Task: estimate the HISS result for interstitial C near the interface of nitrided SiO2 on 4H-SiC(11-20) (0.1 Å from interface 2 inside amorphous SiO2, coordinated by 1 H + 1 N + 1 Si in the +2 charge state and by 1 O + 2 Si in the -2 state) (remark: one site in one model; shallow levels aren't counted; the defect moves or rebonds away from this site).
Answer: trap charge state in equilibrium with E_F at E_v of 4H-SiC 2 e and defect charge state with the Fermi level at the conduction band edge of 4H-SiC 0.00 e